Relaxed structures from a DFT study of interstitial C near the interface of SiO2 on 4H-SiC(11-20)

They can include metastable forms and reference structures, such as a clean host or a free molecule. Learned potentials proposed many of the starting structures, and made any amorphous part.

A periodic cell (C81H4O57Si106, charge -1, net moment 1 μB), relaxed in r2SCAN:
248
Lattice="10.6618 0 0 0 10.0772 0 0.455 0.5969 26.1351" pbc="T T T"
Si 2.795 0.161 0.611
C 8.19 2.042 0.582
C 2.807 2.084 0.566
Si 6.457 2.855 0.578
C 6.396 9.582 0.643
C 0.902 4.529 0.747
Si 4.578 5.207 0.718
Si 9.868 5.329 0.733
C 4.545 7.098 0.655
C 10.045 7.192 0.734
Si 6.318 7.716 0.715
C 1.077 9.506 0.743
Si 8.129 0.173 0.783
Si 1.012 2.634 0.759
C 6.368 4.701 0.847
Si 1.169 7.659 0.882
Si 5.441 0.203 2.135
C 5.484 2.1 2.09
Si 3.706 2.693 2.143
Si 0.141 0.17 2.227
Si 9.043 2.715 2.154
C 3.673 4.572 2.22
C 9.023 4.618 2.249
C 7.271 7.151 2.239
Si 3.717 7.736 2.248
Si 9.055 7.767 2.246
C 3.673 9.639 2.18
C 0.14 2.053 2.26
Si 1.895 5.172 2.269
Si 7.257 5.266 2.33
C 9.039 9.64 2.263
C 1.978 7.042 2.366
Si 2.808 0.183 3.736
C 2.82 2.074 3.716
C 8.139 2.096 3.714
Si 6.359 2.71 3.708
C 6.348 9.656 3.711
Si 8.128 0.203 3.771
Si 1.034 2.686 3.784
C 1.021 4.567 3.805
C 6.35 4.595 3.807
Si 4.575 5.218 3.77
Si 9.914 5.216 3.791
C 4.606 7.119 3.77
C 9.918 7.113 3.785
Si 1.035 7.728 3.825
Si 6.371 7.771 3.765
C 1.038 9.616 3.762
Si 0.139 0.172 5.304
Si 5.47 0.193 5.275
C 0.137 2.066 5.312
C 5.474 2.082 5.266
Si 3.698 2.699 5.272
Si 9.02 2.704 5.286
C 3.693 4.588 5.306
C 9.019 4.591 5.319
Si 1.918 5.215 5.329
Si 7.241 5.225 5.329
C 1.922 7.108 5.344
C 7.246 7.125 5.308
Si 3.697 7.741 5.305
Si 9.024 7.745 5.315
C 3.694 9.629 5.285
C 9.018 9.633 5.302
Si 2.805 0.181 6.832
Si 8.129 0.183 6.836
C 2.805 2.076 6.819
C 8.132 2.077 6.829
Si 6.356 2.7 6.827
Si 4.58 5.221 6.845
C 4.582 7.115 6.837
Si 6.356 7.747 6.842
C 1.025 9.627 6.847
C 6.353 9.633 6.823
Si 1.024 2.697 6.852
C 1.028 4.586 6.861
C 6.357 4.59 6.859
Si 9.914 5.219 6.852
C 9.911 7.116 6.852
Si 1.026 7.74 6.861
C 5.464 2.075 8.375
C 10.794 2.076 8.398
Si 3.686 2.697 8.366
Si 9.018 2.701 8.375
C 3.693 4.586 8.384
C 9.026 4.589 8.385
Si 1.918 5.218 8.395
Si 7.249 5.221 8.391
C 1.916 7.114 8.396
C 7.247 7.116 8.377
Si 3.694 7.739 8.372
Si 9.022 7.742 8.384
C 3.687 9.626 8.374
C 9.017 9.63 8.381
Si 5.463 10.255 8.368
Si 10.796 10.261 8.388
C 2.792 2.068 9.9
C 8.124 2.077 9.918
Si 1.018 2.699 9.944
Si 6.346 2.699 9.925
C 1.032 4.587 9.94
C 6.365 4.587 9.93
Si 4.587 5.213 9.92
Si 9.917 5.221 9.916
C 4.588 7.107 9.899
C 9.92 7.115 9.919
Si 1.032 7.741 9.928
Si 6.362 7.742 9.907
C 1.016 9.631 9.931
C 6.347 9.631 9.918
Si 2.795 10.251 9.911
Si 8.126 10.259 9.916
Si 3.672 2.689 11.429
C 7.277 7.115 11.44
Si 3.702 7.724 11.426
C 5.447 2.077 11.476
C 10.776 2.089 11.511
Si 9.005 2.701 11.457
C 3.698 4.572 11.46
C 9.037 4.589 11.454
Si 1.931 5.22 11.475
Si 7.259 5.218 11.457
C 1.927 7.113 11.46
Si 9.049 7.747 11.456
C 3.679 9.613 11.459
C 9.009 9.633 11.456
Si 5.445 10.263 11.457
Si 10.784 10.267 11.471
C 2.737 2.044 12.916
C 4.649 7.046 12.901
Si 6.386 7.749 12.95
C 8.085 2.056 12.992
Si 6.331 2.696 13.034
C 6.379 4.579 13.019
Si 4.598 5.17 13.001
Si 9.951 5.239 12.967
C 9.952 7.123 13.004
Si 1.072 7.754 13.008
C 1 9.63 13.014
C 6.309 9.637 12.992
Si 2.769 10.242 12.993
Si 8.087 10.234 12.988
Si 1.018 2.735 13.066
C 1.083 4.631 13.052
Si 3.568 2.602 14.438
Si 8.971 2.742 14.436
Si 3.858 7.689 14.399
C 9.037 4.621 14.478
Si 7.285 5.308 14.495
C 2.075 7.214 14.533
C 7.262 7.167 14.501
Si 9.021 7.711 14.526
C 3.722 9.53 14.487
C 8.989 9.567 14.474
Si 10.699 10.225 14.516
C 5.356 2.045 14.564
C 10.715 2.044 14.597
C 3.727 4.506 14.592
Si 1.992 5.333 14.597
Si 5.45 10.229 14.579
H 8.498 9.943 15.379
H 2.87 2.095 15.635
O 4.76 7.267 15.739
O 0.961 5.059 15.829
O 3.064 9.478 15.822
O 6.197 9.472 15.845
O 5.471 2.697 15.884
O 6.435 5.014 15.864
Si 10.015 5.321 15.912
O 9.702 6.932 15.855
O 0.563 9.474 15.874
O 0.317 2.43 16.018
O 8.428 2.357 15.957
Si 4.989 4.288 15.986
Si 6.297 7.824 15.969
Si 1.784 8.412 15.958
Si 9.651 2.817 16.946
O 9.592 4.438 17.222
O 1.656 7.599 17.343
O 4.354 4.606 17.428
O 6.952 7.484 17.424
O 9.596 2.082 18.351
Si 1.74 7.785 18.938
Si 7.2 8.082 18.921
Si 4.553 4.274 18.986
O 8.628 8.867 18.977
O 3.319 8.025 19.204
O 5.89 8.997 19.2
O 3.943 2.84 19.323
O 6.125 4.255 19.342
O 0.652 8.919 19.351
O 3.751 10.435 19.504
O 1.415 6.464 19.828
Si 4.41 9.022 19.84
Si 9.29 2.107 19.932
O 3.795 5.359 19.887
Si 9.856 9.207 20.002
O 7.294 7.001 20.112
Si 3.3 1.693 20.225
O 7.738 2.395 20.245
O 1.706 1.927 20.266
O 9.707 0.66 20.463
O 10.177 3.209 20.712
Si 6.823 3.647 20.672
Si 2.497 5.704 20.78
Si 1 2.967 21.286
O 1.796 4.371 21.345
O 7.69 4.795 21.374
O 9.765 8.408 21.392
O 4.52 8.714 21.423
Si 7.204 6.315 21.582
O 5.683 3.252 21.732
O 3.751 1.605 21.776
O 3.03 6.609 22.018
O 5.673 6.446 22.087
Si 4.407 7.405 22.374
Si 4.971 2.147 22.665
O 8.209 6.91 22.692
O 1.019 2.333 22.781
Si 9.018 8.293 22.813
O 6.045 1.013 23.001
O 7.906 9.41 23.137
Si 7.302 0.595 23.941
O 8.47 1.725 23.912
O 4.418 7.899 23.906
O 4.407 2.803 24.019
H 6.507 3.235 24.046
O 10.152 8.266 23.967
O 10.028 3.796 24.077
Si 0.863 3.173 24.152
O 2.211 4.081 24.326
O 6.96 5.177 24.343
C 7.08 3.812 24.742
Si 8.773 3.046 24.83
Si 3.609 3.664 25.118
Si 3.962 8.358 25.38
Si 10.296 8.945 25.422
O 6.524 10.615 25.404
O 4.338 5.061 25.537
Si 7.684 6.019 25.53
O 7.486 7.633 25.503
O 0.944 9.947 25.519
O 3.877 9.998 25.464
O 0.779 2.449 25.603
O 9.269 5.654 25.627
O 9.106 10.016 25.603
O 2.474 7.742 25.692
H 1.892 5.522 26.018

A periodic cell (C81H4O57Si106, charge -1, net moment 1 μB), relaxed in r2SCAN:
248
Lattice="10.6618 0 0 0 10.0772 0 0.455 0.5969 26.1351" pbc="T T T"
C 2.856 2.117 0.526
C 8.126 2.126 0.534
Si 2.816 0.17 0.619
C 6.44 9.566 0.63
Si 8.141 0.235 0.716
Si 1.037 2.663 0.725
C 0.892 4.55 0.719
Si 9.813 5.347 0.681
C 4.591 7.179 0.733
C 10.052 7.217 0.731
Si 6.38 7.673 0.687
C 1.095 9.517 0.749
Si 6.351 2.76 0.792
Si 4.657 5.294 0.766
C 6.38 4.593 0.939
Si 1.183 7.667 0.879
Si 3.713 2.709 2.145
Si 9.041 2.756 2.127
Si 0.141 0.192 2.213
Si 5.455 0.184 2.162
C 0.148 2.077 2.242
C 3.662 4.585 2.216
Si 1.889 5.187 2.25
Si 9.063 7.782 2.23
C 3.675 9.662 2.213
C 9.033 9.674 2.233
C 5.467 2.062 2.271
C 9.063 4.638 2.273
Si 7.301 5.241 2.336
C 7.296 7.131 2.251
Si 3.727 7.764 2.27
C 1.989 7.058 2.376
Si 2.809 0.205 3.749
C 2.807 2.095 3.726
C 8.147 2.11 3.72
C 6.367 9.639 3.73
Si 8.139 0.216 3.753
Si 1.026 2.707 3.777
Si 6.361 2.713 3.782
C 1.03 4.585 3.811
C 6.357 4.601 3.838
Si 4.581 5.226 3.767
Si 9.931 5.235 3.793
C 4.62 7.127 3.79
C 9.931 7.137 3.791
Si 1.047 7.742 3.82
Si 6.393 7.753 3.768
C 1.039 9.635 3.766
Si 0.142 0.191 5.303
Si 5.474 0.191 5.283
C 0.14 2.082 5.321
C 5.474 2.083 5.322
Si 3.696 2.709 5.28
Si 9.027 2.717 5.284
C 3.698 4.597 5.318
C 9.029 4.604 5.33
Si 1.925 5.225 5.326
Si 7.249 5.231 5.343
C 7.263 7.128 5.325
Si 3.71 7.748 5.312
Si 9.035 7.755 5.314
C 3.697 9.639 5.299
C 9.023 9.646 5.304
C 1.933 7.122 5.353
Si 2.808 0.189 6.836
Si 8.137 0.194 6.838
C 2.805 2.084 6.833
C 8.136 2.088 6.84
Si 6.369 7.749 6.847
C 6.36 9.637 6.839
Si 1.027 2.707 6.856
Si 6.358 2.708 6.855
C 1.032 4.596 6.87
C 6.363 4.596 6.881
Si 4.589 5.226 6.852
Si 9.919 5.229 6.856
C 4.594 7.122 6.853
C 9.923 7.127 6.86
Si 1.038 7.747 6.868
C 1.029 9.637 6.854
C 5.467 2.082 8.401
C 10.797 2.085 8.41
Si 3.688 2.704 8.374
Si 9.021 2.709 8.383
C 3.698 4.592 8.396
C 9.03 4.597 8.397
Si 1.923 5.225 8.402
Si 7.254 5.227 8.402
C 1.927 7.122 8.406
C 7.258 7.123 8.391
Si 3.703 7.743 8.38
Si 9.033 7.748 8.389
C 3.692 9.632 8.385
C 9.022 9.637 8.387
Si 5.469 10.264 8.379
Si 10.799 10.268 8.391
C 2.794 2.075 9.912
C 8.127 2.082 9.929
Si 6.35 2.703 9.942
C 1.036 4.593 9.949
C 6.367 4.592 9.944
Si 4.59 5.219 9.931
Si 9.923 5.225 9.924
C 4.597 7.114 9.91
C 9.929 7.121 9.928
Si 1.039 7.746 9.935
Si 6.373 7.744 9.919
C 1.019 9.639 9.941
C 6.352 9.634 9.928
Si 2.798 10.259 9.922
Si 8.13 10.264 9.921
Si 1.02 2.706 9.955
Si 3.671 2.693 11.444
Si 3.71 7.726 11.436
C 5.449 2.08 11.492
C 10.779 2.095 11.527
Si 9.008 2.705 11.466
C 3.702 4.576 11.472
C 9.041 4.594 11.462
Si 1.935 5.223 11.483
Si 7.262 5.221 11.47
C 1.934 7.118 11.469
C 7.285 7.119 11.451
Si 9.056 7.749 11.464
C 3.682 9.617 11.468
C 9.012 9.636 11.463
Si 5.448 10.265 11.464
Si 10.788 10.272 11.484
C 2.739 2.047 12.931
C 4.654 7.048 12.91
C 8.088 2.059 12.999
Si 6.335 2.699 13.048
C 6.383 4.582 13.027
Si 4.602 5.171 13.015
Si 9.956 5.243 12.975
C 9.958 7.126 13.011
Si 1.077 7.755 13.018
Si 6.389 7.751 12.961
C 1.001 9.633 13.025
C 6.308 9.642 13.001
Si 2.769 10.244 13.004
Si 8.088 10.239 12.996
Si 1.02 2.736 13.085
C 1.087 4.633 13.059
Si 8.971 2.743 14.449
Si 3.86 7.686 14.409
Si 3.572 2.605 14.455
C 9.042 4.621 14.481
Si 7.293 5.309 14.499
C 2.077 7.211 14.537
C 7.266 7.168 14.506
Si 9.025 7.71 14.536
C 3.722 9.527 14.498
C 8.99 9.566 14.48
Si 10.699 10.225 14.532
C 5.36 2.047 14.582
C 10.711 2.043 14.623
C 3.731 4.509 14.608
Si 1.994 5.332 14.61
Si 5.452 10.227 14.597
H 8.495 9.94 15.384
H 2.867 2.091 15.647
O 4.762 7.262 15.743
O 0.96 5.044 15.835
O 3.058 9.472 15.826
O 5.466 2.699 15.899
O 6.449 5.007 15.864
Si 10.015 5.313 15.924
O 9.707 6.926 15.858
O 0.561 9.465 15.881
O 6.202 9.465 15.852
O 8.404 2.362 15.956
Si 4.998 4.296 16.009
Si 6.301 7.816 15.981
Si 1.78 8.398 15.97
O 0.288 2.417 16.053
Si 9.61 2.81 16.975
O 9.578 4.436 17.228
O 1.63 7.555 17.327
O 6.953 7.46 17.425
O 4.405 4.638 17.458
O 9.488 2.083 18.377
Si 1.73 7.668 18.935
Si 7.17 8.06 18.932
Si 4.541 4.166 18.994
O 8.612 8.814 18.995
O 3.905 2.704 19.115
O 3.328 7.842 19.167
O 5.848 8.981 19.155
O 3.572 10.276 19.297
O 6.089 4.1 19.423
O 0.647 8.803 19.368
O 1.403 6.331 19.797
Si 4.346 8.943 19.76
Si 3.26 1.573 20.041
Si 9.258 2.05 19.98
O 3.766 5.182 19.952
Si 9.854 9.127 20.019
O 7.224 6.98 20.122
O 1.692 1.899 20.22
O 9.731 0.594 20.439
O 7.727 2.327 20.385
O 10.169 3.143 20.735
Si 6.781 3.571 20.796
Si 2.469 5.612 20.808
Si 0.995 2.884 21.3
O 4.454 8.678 21.347
O 1.759 4.301 21.409
O 7.618 4.79 21.413
O 9.75 8.32 21.401
O 3.858 1.404 21.512
Si 7.137 6.313 21.605
O 5.66 3.159 21.871
O 2.981 6.585 21.999
O 5.612 6.443 22.114
Si 4.342 7.413 22.363
Si 4.935 1.9 22.587
O 8.104 6.947 22.734
O 1.004 2.203 22.777
Si 9.022 8.274 22.845
O 6.03 0.791 22.916
O 8.08 9.53 23.148
Si 7.278 0.618 23.935
O 8.167 1.973 23.948
O 4.099 2.196 23.921
O 4.335 8.011 23.853
O 10.063 3.768 24.038
O 10.174 8.224 23.983
Si 0.844 3.073 24.142
O 2.204 3.966 24.279
O 7.565 4.435 24.408
O 4.716 4.556 24.427
Si 8.671 3.3 24.765
Si 3.643 3.407 24.869
C 5.283 5.587 25.112
Si 7.4 5.781 25.394
Si 4.006 8.344 25.399
Si 10.308 8.961 25.413
O 6.506 10.469 25.376
O 7.458 7.5 25.506
O 0.987 9.931 25.518
O 3.896 9.98 25.518
O 9.169 10.111 25.537
O 0.77 2.42 25.628
O 9.17 5.662 25.673
O 2.518 7.721 25.727
H 6.015 2.897 25.773
H 1.898 5.524 25.988

A periodic cell (C81H4O57Si106, charge -1, net moment 1 μB), relaxed in r2SCAN:
248
Lattice="10.6618 0 0 0 10.0772 0 0.455 0.5969 26.1351" pbc="T T T"
Si 4.819 5.367 0.319
C 8.142 2.041 0.542
Si 2.777 0.193 0.643
C 2.832 2.1 0.598
C 0.919 4.537 0.741
Si 9.886 5.337 0.71
C 4.499 7.2 0.702
C 10.041 7.199 0.746
C 6.368 9.649 0.697
Si 8.11 0.18 0.774
Si 1.036 2.648 0.773
Si 6.345 2.673 0.799
C 6.434 4.496 0.807
Si 6.252 7.8 0.751
C 1.059 9.52 0.77
Si 1.161 7.673 0.896
Si 9.029 2.728 2.133
Si 0.118 0.179 2.24
Si 5.4 0.214 2.208
Si 3.709 2.758 2.171
C 3.716 4.609 2.159
C 9.034 4.624 2.234
Si 1.95 5.173 2.244
C 7.247 7.123 2.211
Si 9.033 7.758 2.234
C 3.639 9.65 2.221
C 0.126 2.064 2.267
C 5.448 2.068 2.302
Si 7.25 5.216 2.26
Si 3.681 7.742 2.272
C 9.015 9.643 2.265
C 1.958 7.049 2.382
C 2.795 2.092 3.741
C 8.132 2.1 3.723
Si 4.565 5.216 3.709
C 6.344 9.632 3.739
Si 2.786 0.204 3.758
Si 8.116 0.205 3.771
Si 1.02 2.705 3.791
Si 6.349 2.718 3.788
C 1.023 4.581 3.796
C 6.351 4.603 3.799
Si 9.918 5.219 3.775
C 4.599 7.123 3.782
C 9.902 7.119 3.788
Si 1.021 7.73 3.824
Si 6.364 7.743 3.765
C 1.018 9.624 3.782
Si 0.126 0.185 5.313
Si 5.457 0.188 5.292
C 0.127 2.076 5.328
C 5.463 2.082 5.327
Si 3.683 2.711 5.284
Si 9.016 2.71 5.286
C 3.693 4.598 5.301
C 9.017 4.596 5.316
Si 1.917 5.217 5.317
Si 7.237 5.227 5.316
C 7.246 7.123 5.315
Si 3.694 7.741 5.306
Si 9.016 7.746 5.314
C 3.682 9.634 5.302
C 9.007 9.638 5.314
C 1.916 7.115 5.351
Si 2.796 0.187 6.838
Si 8.123 0.188 6.845
C 2.795 2.081 6.837
C 8.125 2.083 6.841
Si 4.577 5.223 6.835
Si 9.909 5.223 6.846
C 4.581 7.119 6.847
Si 6.354 7.744 6.842
C 6.347 9.633 6.842
Si 1.017 2.703 6.858
Si 6.347 2.705 6.855
C 1.023 4.591 6.865
C 6.354 4.594 6.863
C 9.91 7.12 6.856
Si 1.026 7.742 6.866
C 1.017 9.632 6.859
C 5.458 2.079 8.401
C 10.788 2.081 8.41
Si 3.68 2.702 8.373
Si 9.012 2.705 8.383
C 3.69 4.591 8.388
C 9.021 4.593 8.389
Si 1.915 5.221 8.395
Si 7.244 5.223 8.389
C 1.917 7.118 8.403
C 7.248 7.119 8.385
Si 3.693 7.739 8.375
Si 9.023 7.743 8.386
C 3.682 9.629 8.385
C 9.012 9.633 8.389
Si 5.458 10.262 8.38
Si 10.789 10.264 8.393
C 2.788 2.073 9.91
C 8.12 2.079 9.93
Si 6.343 2.701 9.939
C 1.029 4.591 9.944
C 6.36 4.59 9.937
Si 4.583 5.217 9.922
Si 9.916 5.222 9.919
C 4.59 7.112 9.906
C 9.921 7.118 9.925
Si 1.031 7.743 9.932
Si 6.365 7.741 9.915
C 1.012 9.635 9.94
C 6.345 9.631 9.926
Si 2.791 10.256 9.92
Si 8.122 10.261 9.922
Si 1.013 2.703 9.95
Si 3.668 2.692 11.439
C 7.279 7.117 11.448
Si 3.704 7.725 11.433
C 5.445 2.079 11.489
C 10.773 2.093 11.519
Si 9.003 2.704 11.465
C 3.696 4.575 11.466
C 9.035 4.592 11.459
Si 1.929 5.222 11.478
Si 7.256 5.22 11.464
C 1.929 7.116 11.466
Si 9.05 7.748 11.461
C 3.677 9.616 11.464
C 9.006 9.635 11.463
Si 5.443 10.264 11.461
Si 10.782 10.27 11.48
C 2.736 2.046 12.924
C 4.649 7.047 12.908
C 8.085 2.059 13.003
Si 6.331 2.699 13.044
C 6.379 4.582 13.025
Si 4.598 5.17 13.008
Si 9.949 5.242 12.973
C 9.954 7.125 13.009
Si 6.384 7.75 12.958
Si 1.074 7.754 13.016
C 0.999 9.631 13.02
C 6.305 9.641 12.997
Si 2.765 10.243 12.998
Si 8.085 10.239 12.995
Si 1.018 2.736 13.069
C 1.081 4.633 13.055
Si 3.568 2.603 14.447
Si 3.859 7.689 14.407
Si 8.974 2.742 14.451
C 9.036 4.622 14.485
Si 7.285 5.31 14.502
C 2.076 7.215 14.538
C 7.263 7.17 14.506
Si 9.021 7.713 14.533
C 3.721 9.531 14.492
C 8.988 9.569 14.478
Si 10.699 10.226 14.524
C 5.356 2.048 14.573
C 10.719 2.047 14.598
C 3.725 4.507 14.598
Si 1.992 5.335 14.604
Si 5.449 10.229 14.59
H 8.496 9.944 15.383
H 2.871 2.091 15.642
O 4.762 7.27 15.745
O 0.96 5.062 15.833
O 3.059 9.482 15.82
O 6.2 9.473 15.847
O 5.472 2.7 15.888
O 6.434 5.015 15.867
Si 10.014 5.324 15.922
O 9.703 6.934 15.859
O 0.561 9.471 15.877
O 0.334 2.439 16.009
O 8.447 2.353 15.974
Si 4.987 4.292 16
Si 6.3 7.824 15.981
Si 1.783 8.408 15.97
Si 9.678 2.816 16.958
O 9.598 4.438 17.227
O 1.659 7.588 17.345
O 4.356 4.61 17.439
O 6.963 7.48 17.425
O 9.674 2.079 18.357
Si 1.761 7.755 18.948
Si 7.195 8.095 18.925
Si 4.569 4.245 18.994
O 8.643 8.84 18.984
O 5.891 9.036 19.147
O 3.346 7.994 19.182
O 3.991 2.788 19.286
O 6.142 4.239 19.332
O 0.667 8.881 19.364
O 3.722 10.401 19.547
O 1.443 6.428 19.828
Si 4.426 9.001 19.829
Si 9.335 2.091 19.937
O 3.802 5.299 19.919
Si 9.871 9.178 20.016
O 7.223 7.036 20.134
Si 3.325 1.691 20.238
O 7.781 2.395 20.194
O 1.734 1.944 20.251
O 9.732 0.636 20.456
Si 6.866 3.635 20.655
O 10.2 3.178 20.755
Si 2.508 5.673 20.808
Si 1.03 2.935 21.318
O 7.714 4.814 21.323
O 1.795 4.356 21.395
O 9.77 8.389 21.406
O 4.586 8.657 21.392
Si 7.195 6.313 21.589
O 5.777 3.202 21.739
O 3.772 1.666 21.786
O 3.043 6.601 22.022
O 5.681 6.408 22.163
Si 4.416 7.397 22.399
Si 5.024 2.14 22.685
O 8.234 6.873 22.683
O 1.076 2.235 22.783
Si 9.017 8.27 22.829
O 5.985 0.906 23.007
O 7.909 9.394 23.132
O 8.336 1.724 23.907
O 4.325 8.006 23.881
O 4.526 2.817 24.043
O 10.155 8.267 23.978
Si 7.236 10.608 23.966
O 10.095 3.665 24.066
Si 0.923 3.062 24.168
O 2.253 3.982 24.314
O 7.631 4.116 24.393
Si 8.768 3.016 24.765
C 6.553 6.701 25.021
Si 3.661 3.642 25.12
Si 7.761 5.438 25.319
O 4.31 5.08 25.436
O 7.248 7.89 25.414
Si 3.941 8.427 25.388
Si 10.28 8.942 25.435
O 6.473 10.558 25.434
O 3.832 10.065 25.474
O 0.816 2.407 25.649
O 9.358 5.687 25.563
O 0.911 9.965 25.555
O 9.07 9.999 25.605
O 2.461 7.781 25.702
H 5.993 2.807 25.809
H 1.921 5.509 26.007

A periodic cell (C81H4O57Si106, charge +1, net moment 1 μB), relaxed in r2SCAN:
248
Lattice="10.6618 0 0 0 10.0772 0 0.455 0.5969 26.1351" pbc="T T T"
C 8.127 2.071 0.529
Si 2.799 0.151 0.614
C 2.834 2.077 0.569
C 0.922 4.517 0.748
Si 4.559 5.207 0.719
Si 9.905 5.324 0.747
C 4.548 7.095 0.665
C 10.05 7.184 0.733
C 1.076 9.502 0.746
C 6.384 9.577 0.662
Si 8.113 0.157 0.764
Si 1.031 2.625 0.756
Si 6.353 2.733 0.752
C 6.346 4.621 0.775
Si 6.308 7.715 0.751
Si 1.177 7.655 0.879
Si 0.132 0.161 2.229
Si 5.428 0.186 2.183
C 0.129 2.048 2.248
C 5.469 2.072 2.24
Si 3.695 2.68 2.179
Si 9.039 2.721 2.155
C 3.678 4.561 2.226
C 9.021 4.613 2.243
C 7.265 7.118 2.244
Si 9.053 7.756 2.243
C 3.664 9.628 2.195
Si 1.899 5.164 2.278
Si 7.251 5.232 2.314
Si 3.708 7.722 2.261
C 9.022 9.642 2.253
C 1.977 7.033 2.367
C 2.799 2.065 3.73
C 8.134 2.088 3.713
C 6.349 9.629 3.726
Si 2.795 0.172 3.755
Si 8.126 0.193 3.776
Si 1.017 2.68 3.793
Si 6.353 2.693 3.785
C 1.014 4.561 3.805
C 6.344 4.58 3.801
Si 4.569 5.209 3.782
Si 9.911 5.211 3.8
C 4.606 7.107 3.776
C 9.914 7.109 3.784
Si 1.034 7.719 3.827
Si 6.372 7.742 3.789
C 1.026 9.609 3.765
Si 0.131 0.17 5.315
Si 5.46 0.175 5.296
C 0.129 2.061 5.318
C 5.464 2.067 5.308
Si 3.684 2.689 5.294
Si 9.018 2.696 5.296
C 3.685 4.579 5.311
C 9.015 4.583 5.32
Si 1.91 5.206 5.338
Si 7.24 5.216 5.338
C 1.919 7.101 5.346
C 7.25 7.111 5.317
Si 3.694 7.73 5.317
Si 9.022 7.736 5.325
C 3.685 9.619 5.292
C 9.011 9.626 5.306
Si 2.796 0.173 6.843
C 2.795 2.067 6.829
C 8.125 2.071 6.833
C 4.582 7.106 6.843
C 6.348 9.622 6.833
Si 8.125 0.176 6.85
Si 1.017 2.69 6.865
Si 6.348 2.692 6.858
C 1.02 4.578 6.866
C 6.351 4.581 6.86
Si 4.575 5.212 6.857
Si 9.908 5.214 6.863
C 9.911 7.109 6.854
Si 1.026 7.731 6.875
Si 6.355 7.734 6.855
C 1.018 9.62 6.85
C 5.457 2.069 8.391
C 10.787 2.07 8.403
Si 3.679 2.691 8.379
Si 9.012 2.695 8.389
C 3.687 4.579 8.388
C 9.018 4.583 8.389
Si 1.912 5.212 8.407
Si 7.243 5.214 8.4
C 1.916 7.108 8.4
C 7.247 7.109 8.383
Si 3.691 7.73 8.383
Si 9.022 7.734 8.395
C 3.682 9.618 8.378
C 9.011 9.623 8.383
Si 5.457 10.252 8.384
Si 10.788 10.254 8.397
C 2.785 2.064 9.904
C 8.118 2.071 9.924
Si 6.342 2.693 9.942
C 1.026 4.582 9.943
C 6.357 4.582 9.934
Si 4.581 5.21 9.93
Si 9.913 5.215 9.928
C 4.587 7.103 9.903
C 9.919 7.109 9.923
Si 1.028 7.735 9.938
Si 6.362 7.734 9.921
C 1.01 9.627 9.934
C 6.343 9.623 9.92
Si 2.788 10.248 9.923
Si 8.12 10.253 9.925
Si 1.011 2.695 9.954
Si 3.666 2.686 11.44
C 7.276 7.111 11.444
Si 3.7 7.719 11.435
C 5.442 2.073 11.482
C 10.77 2.086 11.513
Si 9 2.697 11.468
C 3.692 4.568 11.462
C 9.03 4.585 11.459
Si 1.926 5.216 11.484
Si 7.253 5.214 11.47
C 1.925 7.11 11.464
Si 9.046 7.741 11.466
C 3.674 9.609 11.458
C 9.003 9.628 11.459
Si 5.439 10.258 11.461
Si 10.779 10.264 11.482
C 2.732 2.041 12.917
C 4.645 7.043 12.905
C 8.081 2.054 12.999
Si 6.328 2.696 13.043
C 6.374 4.578 13.024
Si 4.593 5.166 13.008
Si 9.945 5.237 12.979
C 9.95 7.12 13.009
Si 6.379 7.746 12.956
Si 1.069 7.75 13.019
C 0.994 9.626 13.016
C 6.301 9.637 12.992
Si 2.76 10.239 12.996
Si 8.08 10.234 12.995
Si 1.015 2.732 13.068
C 1.076 4.628 13.055
Si 3.562 2.6 14.444
Si 3.853 7.688 14.405
Si 8.97 2.737 14.45
C 9.031 4.617 14.488
Si 7.28 5.308 14.505
C 2.07 7.214 14.539
C 7.259 7.168 14.501
Si 9.018 7.71 14.536
C 3.717 9.53 14.486
C 8.984 9.565 14.475
Si 10.693 10.224 14.521
C 5.351 2.048 14.569
C 10.716 2.043 14.591
C 3.718 4.505 14.59
Si 1.986 5.333 14.607
Si 5.443 10.232 14.584
H 8.492 9.943 15.379
H 2.864 2.088 15.638
O 4.756 7.271 15.742
O 0.956 5.063 15.836
O 3.056 9.487 15.814
O 6.196 9.478 15.84
O 5.467 2.705 15.882
O 6.424 5.021 15.87
Si 10.01 5.319 15.926
O 9.695 6.93 15.863
O 0.555 9.473 15.876
O 8.448 2.342 15.974
O 0.338 2.437 15.999
Si 4.978 4.295 15.987
Si 6.293 7.831 15.964
Si 1.78 8.416 15.966
Si 9.685 2.808 16.947
O 9.598 4.426 17.232
O 4.324 4.62 17.419
O 6.957 7.509 17.416
O 1.664 7.614 17.356
O 9.694 2.059 18.348
Si 7.197 8.158 18.886
Si 4.551 4.277 18.968
Si 1.749 7.792 18.951
O 8.634 8.921 18.955
O 3.335 8.007 19.226
O 5.879 9.064 19.164
O 4.039 2.8 19.294
O 6.129 4.321 19.306
O 0.661 8.926 19.374
O 3.693 10.42 19.572
O 1.41 6.474 19.843
Si 4.415 9.029 19.841
Si 9.327 2.107 19.913
O 3.761 5.303 19.91
Si 9.857 9.223 19.996
O 7.767 2.426 20.148
O 7.277 7.095 20.098
Si 3.326 1.729 20.232
O 1.74 2.011 20.243
O 9.716 0.668 20.494
Si 6.867 3.678 20.589
O 10.174 3.211 20.737
Si 2.482 5.711 20.798
Si 1.007 2.993 21.288
O 7.735 4.844 21.277
O 1.753 4.416 21.424
O 9.721 8.393 21.376
O 4.583 8.705 21.421
Si 7.206 6.345 21.509
O 5.793 3.266 21.71
O 3.772 1.713 21.792
O 3.046 6.622 22.023
O 5.691 6.421 22.087
Si 4.428 7.402 22.364
Si 5.038 2.205 22.645
O 8.196 6.871 22.697
O 1.04 2.298 22.769
Si 9.009 8.273 22.804
O 6.027 0.998 23
O 7.893 9.377 23.157
O 4.454 7.883 23.91
Si 7.248 10.622 23.946
O 8.401 1.704 23.955
O 4.565 2.908 24.017
O 7.526 3.948 24.01
O 10.14 8.243 23.966
Si 0.923 3.127 24.137
O 10.073 3.752 24.071
C 7.135 5.091 24.118
O 2.261 4.03 24.327
Si 8.861 2.976 24.808
Si 3.668 3.659 25.113
Si 3.97 8.352 25.369
Si 10.305 8.934 25.412
O 6.485 10.5 25.406
O 4.35 5.091 25.519
O 7.504 7.643 25.547
O 0.946 9.942 25.521
O 3.874 9.991 25.47
O 0.781 2.436 25.607
O 9.309 5.63 25.627
Si 7.753 6.055 25.585
O 9.113 10.007 25.602
H 6.059 2.9 25.704
O 2.483 7.735 25.692
H 1.911 5.515 26.019
